DFT results

Compound, Space group, Theory, Calculated energy gap [eV]
InCoF6, R-3, HLE17, 0.8